First-principles data

According to rev-vdW-DF2//r²SCAN+rVV10, the reaction ScBr2* + F* + HBr(g) → ScBr3* + HF(g) at a top Sc atom (originally bonded to 6 F) on ScF3(100) surface at a six-coordinate site (1.62 nm² slab cell) (remark: not checked against measurements; a state may be metastable) has a reaction energy of the ligand's uptake of 0.82 eV.
According to HSE06-D3(BJ)//r²SCAN+rVV10, the reaction Zr(C2H5)2* + F* + C2H6(g) → Zr(C2H5)3* + HF(g) at a top Zr atom (originally bonded to 6 F; already out on the surface, 6.4 Å from its lattice site) on F-covered monoclinic ZrO2(-111), 18.0 F atoms/nm² (on a reconstructed surface, cell area 1.33 nm²) (remark: not checked against measurements; the last uptake includes an O atom's return to its site; the surface has many rebuilt forms, and lower ones may exist; the surface is metastable, as it has a lower form) has a reaction energy of the ligand's uptake of 2.38 eV.
According to RPBE//r²SCAN+rVV10, the reaction Al(OiPr)* + F* + iPrOH(g) → Al(OiPr)2* + HF(g) at a top Al atom (originally bonded to 6 F) on α-AlF3(01-12) at the hexacoordinated surface site (1.92 nm² slab cell) (remark: not checked against measurements; a state may be metastable) has a reaction energy of the ligand's uptake of 1.13 eV.
According to r²SCAN+rVV10, the reaction Mn* + CNCH3(g) → Mn(CNCH3)* at a top Mn atom (originally bonded to 5 Cl) on MnCl2 (10-14) surface (1.58 nm² slab cell) (remark: not checked against measurements) has a reaction energy of the ligand's uptake of -0.93 eV.
At the r²SCAN+rVV10 level, the reaction Zn* + F* + iPrOH(g) → Zn(OiPr)* + HF(g) at a top Zn atom (originally bonded to 5 F) on ZnF2 (110) surface (1.65 nm² slab cell) (remark: not checked against measurements) shows a reaction energy of the ligand's uptake of -0.33 eV.
According to ωB97M-V//r²SCAN+rVV10, the reaction Zr(OCH3)3* + F* + Si(CH3)3(OCH3)(g) → Zr(OCH3)4* + SiF(CH3)3(g) at a top Zr atom (originally bonded to 6 F) on amorphous form of ZrF4 (1.39 nm² slab cell) (remark: not checked against measurements; a state may be metastable; one site of one small amorphous model) has a reaction energy of the ligand's uptake of 0.14 eV.
According to r²SCAN+rVV10, the reaction Y(acac)* + F* + Sn(acac)2(g) → Y(acac)2* + SnF(acac)(g) at the added Y atom (originally bonded to 6 F) on YF3(010) with one added YF3 unit (1.66 nm² slab cell) (remark: not checked against measurements) has a reaction energy of the ligand's uptake of -0.21 eV.
At the r²SCAN+rVV10 level, the reaction Fe(HCOO)2* + HCOOH(g) → Fe(HCOO)3* + H* (on O) at a top Fe atom (originally bonded to 5 O) on bare α-Fe2O3(01-12) (1.35 nm² cell) (remark: not checked against measurements; a state may be metastable; the last uptake includes an O atom's return to its site) shows a reaction energy of the ligand's uptake of -1.48 eV.